According to r²SCAN+rVV10//rev-vdW-DF2, adsorbed SiH2I2 on the silicon-terminated (210) surface of HfSi (indexed with b < c < a) (remark: the same calculation in rev-vdW-DF2 missed its lab check; some starts fell apart, so it may be short-lived) has an adsorption energy (negative if bound) of -2.14 eV and a formation energy (against HI(g), SiH4(g) and H2(g)) of -3.55 eV.
According to r²SCAN + SOC, LiIrAl2 (Fm-3m) (r2SCAN-relaxed structure) has a mean Fermi velocity of 8.46 ×10⁵ m/s.
At the B2GP-PLYP-D3(BJ)//ωB97X-D3(BJ) level, the gas-phase dissociative electron attachment e⁻ + Zn(NEtMe) → Zn + NEtMe⁻ (remark: not checked against measurements) shows a thermochemical threshold energy at 0 K of -0.13 eV.
According to optB88-vdW//rev-vdW-DF2, the C(O)CHCHCHCHCHCHCH ring adsorbed on Cu(111) (remark: the same calculation in rev-vdW-DF2 missed its lab check) has a formation energy (against H2O(g), CH4(g) and H2(g)) of 9.65 eV.
At the r²SCAN+rVV10 level, one W atom on a free-standing pristine WSe2 monolayer with the trigonal prismatic 1H structure (at the top of the penetration barrier) shows a distance from the sheet's mid-plane of 2.39 Å, a Bader charge of W of 0.68 e, a Hirshfeld moment of W of 1.24 μB, a net spin moment of 2 μB, a shortest W-Se distance of 2.34 Å and a shortest W-W distance of 2.51 Å.
At the r²SCAN level, a Ga atom (bonded to 5 O; 3.43 Å from the defect) at an O vacancy (charge +2; the missing O was bonded to 1 In and 2 Ga; nearest metals Ga at 2.2 Å, In at 2.3 Å, Ga at 2.4 Å, Ga at 3.4 Å and Zn at 3.5 Å) in amorphous In-Ga-Zn oxide (In:Ga:Zn = 2:3:1) (remark: not checked against measurements; a learned potential made the glass; without the cell's charged background, about 0.2 eV higher per unit of positive charge; with the core hole its sign may differ) shows an initial-state Ga 1s binding-energy shift (relative to its element's mean in the defect-free film) of -0.07 eV and an initial-state Ga 1s binding-energy shift (relative to the same atom without the defect) of 0.27 eV.
According to HISS + transition-state theory with r²SCAN prefactors, O-vacancy defect in an a-In-Zn-O film composition of In:Zn = 1:3 (atomic) (sample #7, 153 atoms) (remark: a learned potential made the glass; not checked against measurements; corrected for the glass's own relaxation) has an activation energy of the defect's diffusivity (charge +2, 100 to 400 °C) of 1.46 eV and a log10 of the diffusivity's Arrhenius prefactor in cm²/s (charge +2, 100 to 400 °C) of -1.1.
At the harmonic transition-state theory on rev-vdW-DF2 level, the reaction Ta((CH3)3CN)(N(CH3)2)2(NH3)* → Ta((CH3)3CN)(HN(CH3)2)(N(CH3)2)(NH2)* on N-terminated ε-TaN(10-11) (remark: this method missed its lab check on barriers) shows a log10 of the forward rate constant in s⁻¹ (200 °C) of 6.5, a log10 of the forward rate constant in s⁻¹ (300 °C) of 7.6, a log10 of the forward rate constant in s⁻¹ (400 °C) of 8.5 and a log10 of the backward rate constant in s⁻¹ (300 °C) of 5.5.
According to ωB97M-V//ωB97X-D3(BJ), the gas-phase dissociation Ti(OMe)4(OH2)⁺ → Ti(OMe)4 + H2O⁺ (remark: not checked against measurements) has a dissociation energy at 0 K of 4.46 eV.
According to r²SCAN+rVV10, an unsupported 10-cation-layer slab model of the rutile (P42/mnm) TiO2 (001) surface ((2×2) surface cell of 84 Å², 2 H2O adsorbed per side) (remark: not checked against measurements) has a spacing between cation layers 1 and 2 (counted from the surface, mean of both faces) of 1.220 Å, a spacing between cation layers 2 and 3 (counted from the surface, mean of both faces) of 1.695 Å, a spacing between cation layers 3 and 4 (counted from the surface, mean of both faces) of 1.331 Å, a spacing between cation layers 4 and 5 (counted from the surface, mean of both faces) of 1.614 Å and a spacing between cation layers 5 and 6 (counted from the surface, mean of both faces) of 1.355 Å.
According to r²SCAN on r²SCAN+rVV10 geometries, (101)-oriented α-cristobalite SiO2 with 4.9 × 10¹⁴ surface F atoms/cm² has an electronic dielectric constant (in the middle of a thin slab, along its normal) of 2.2.
According to harmonic transition-state theory on RPBE//rev-vdW-DF2, the reaction Rh(C2H4)2(acac)* → Rh(C2H4)(acac)* + C2H4* on Rh(111) (acac: acetylacetonate) (remark: it probably has a faster way to split; DFT didn't follow the whole path; the reactant is unbound in this method, so this means little) has a log10 of the forward rate constant in s⁻¹ (200 °C) of 8.0, a log10 of the forward rate constant in s⁻¹ (300 °C) of 8.9 and a log10 of the forward rate constant in s⁻¹ (400 °C) of 9.5.
According to r²SCAN+rVV10, (Be, Sn)-codoped w-GaN with Be on 12.5% and Sn on 12.5% of cation sites (cell and ions relaxed to zero stress, single Ga36Be6Sn6N48 SQS cell) (remark: not checked against measurements) has a longitudinal sound speed along c at open circuit of 7.84 km/s.
At the HISS level, an O vacancy near the interface of monoclinic HfO2(001) on amorphous SiO2 (1.5 Å into the monoclinic HfO2 from interface 1, total charge 0, reaction: the O vacancy + H2 → 2 H on its cations) (remark: one path at one site in one model; the H2 is bound to the site; the start is hardly a minimum; not checked against measurements) shows a forward barrier of 0.02 eV and a reaction energy (final less initial state) of -1.48 eV.
According to r²SCAN-D4/SMD//B3LYP-D4 with no outer waters, the aqueous conversion of [In(N2H5)(OH)(H2O)4]³⁺ (octahedral, singlet, ligand bound by 1 amine N, protonated at amine N) to [In(N2H4)(H2O)5]³⁺ (octahedral, singlet, ligand bound by 1 amine N) (balanced by liquid water; ligand, in any protonation state: hydrazine) (remark: not checked against measurements) has a standard Gibbs energy change at 25 °C of -6.2 kJ/mol.
At the RPBE-D3//r²SCAN+rVV10 level, atomic O adsorbed on 4H-SiC(0001), with one OH on each top Si atom (coverage of 1.02 nm⁻²) (remark: not checked against measurements; an idealized termination; at best metastable, as a reacted form is lower in r2SCAN+rVV10) shows an adsorption energy (negative if bound) of -0.51 eV and an adsorption energy (against half a free O2 molecule) of 2.38 eV.
According to PBEsol (partly with r²SCAN force constants) + T-matrix and Boltzmann transport, B on Be's site in wurtzite BeO (P63mc) (charge +1, no free-carrier scattering, 1e20 defects/cm³) (remark: the same calculation in r2SCAN missed its lab check on dopants that give free carriers; the defect's scattering is probably a little low) has a mean phonon-defect scattering rate from the force-constant change alone (3 THz) of 0.040 ns⁻¹, a mean phonon-defect scattering rate from the force-constant change alone (4 THz) of 0.17 ns⁻¹, a mean phonon-defect scattering rate from the force-constant change alone (6 THz) of 1.3 ns⁻¹, a mean phonon-defect scattering rate from the force-constant change alone (8 THz) of 6.0 ns⁻¹, a mean phonon-defect scattering rate from the force-constant change alone (12 THz) of 45 ns⁻¹ and a mean phonon-defect scattering rate from the force-constant change alone (16 THz) of 89 ns⁻¹.
At the PBEsol with a finer k-mesh on r²SCAN+rVV10 geometries level, a shorted capacitor of wurtzite AlN (0001) between Pt(111) electrodes (16 cation planes thick, fcc Pt strained to fit the film, abrupt single-domain model) (remark: the same calculation in HSE06 missed its lab check; an electrode reconstructed) shows an electron barrier (interface that the polarization points away from) of 2.98 eV, an electron barrier (interface that the polarization points toward) of 2.99 eV, a hole barrier (interface that the polarization points away from) of 1.25 eV and a hole barrier (interface that the polarization points toward) of 1.23 eV.
At the RPBE on r²SCAN geometries level, tantalum vacancy diffusion in Ta2C (P-3m1) (self-diffusion, rich conditions limited only by precipitation of the pure elements or spontaneous vacancies, not by secondary compounds) (remark: the same calculation in r2SCAN missed its lab check; diffusion in real samples may be far faster) shows an activation energy of diffusion with equilibrium vacancies (Ta-rich) of 8.17 eV and an activation energy of diffusion with equilibrium vacancies (C-rich) of 7.18 eV.
According to HISS, an O dangling bond (backed by one Al) near the interface of amorphous Al2O3 on monolayer WSe2 (1.2 Å into the amorphous Al2O3 from interface 2) (remark: one site in one model; shallow levels aren't counted; the defect moves or rebonds away from this site) has a stable charge across the gap of monolayer WSe2 of -1 e.
According to scalar-relativistic CCSD(T), the Al–Sc pair (neutral atoms, isolated) (lowest-energy electronic solution found, classical scattering integral over the repulsive part of the pair potential, energy as E_CM) (remark: not checked against measurements) has a momentum-transfer cross section (at 100 eV) of 3.26 Å², a momentum-transfer cross section (at 300 eV) of 1.75 Å², a momentum-transfer cross section (at 1000 eV) of 0.760 Å² and a momentum-transfer cross section (at 3000 eV) of 0.333 Å².
According to rev-vdW-DF2 with HSE06 band edges, a substitutional tantalum impurity at the germanium site (Ta_Ge) in orthorhombic GeSe (chemical potentials referenced to the elemental phases) (remark: not checked against measurements) has a formation energy with Fermi level in mid gap of 1.52 eV and a most stable charge with Fermi level in mid gap of 1 e.
At the rev-vdW-DF2//r²SCAN+rVV10 level, the reaction O-H* + Hf(NMe2)4 → O-Hf(NMe2)3* + HNMe2 (Hf(NMe2)4 = tetrakis(dimethylamido)hafnium) at a full inhibitor layer of acetic acid (bound by AcOH + OH* → C2H3O2* + H2O; 4.1 per nm²), less one molecule per cell, on amorphous MoO3 slab with a surface OH density of 4.1 per nm², modeling the native oxide on molybdenum (surface cell area 1.46 nm²) (remark: not checked against measurements; a structure isn't fully relaxed; one patch of a glass that a learned potential made; the reference layer relaxed to a lower form) shows a reaction energy (from the separated reactants to the separated products) of -1.78 eV.
At the r²SCAN level, an O atom (bonded to 1 In and 2 Zn; 3.95 Å from the defect) at interstitial H (charge +1; as a hydroxyl; nearest metals Zn at 2.6 Å, In at 2.7 Å, In at 2.7 Å, In at 2.9 Å and Zn at 2.9 Å) in amorphous indium gallium zinc oxide with an atomic ratio of In:Ga:Zn = 5:1:6 (remark: not checked against measurements; a learned potential made the glass; without the cell's charged background, about 0.2 eV higher per unit of positive charge; with the core hole its sign may differ) shows an initial-state O 1s binding-energy shift (relative to its element's mean in the defect-free film) of 0.15 eV and an initial-state O 1s binding-energy shift (relative to the same atom without the defect) of 0.09 eV.